DFT results

bare Ru(0001) versus amorphous SiO2 with 4.1 OH per nm², initial uptake of (ethylcyclopentadienyl)(pyrrolyl)ruthenium after the inhibitor bis(dimethylamino)dimethylsilane (100 Pa; a layer with a one-molecule gap in each cell wherever it stays), precursor at 10 Pa by transition-state theory on rev-vdW-DF2//r2SCAN+rVV10 (no better than guessing on published processes) (remark: this method missed its lab check on sticking probabilities; first steps on ideal surfaces, not a film's selectivity; one patch of a glass that a learned potential made; the slab has a lower form; this approach missed its lab check on selectivity; uptake on Ru(0001) is rough; uptake on SiO2 is rough) → log10 of the ratio of the uptake rate on Ru(0001) to that on SiO2 at 250 °C 6.1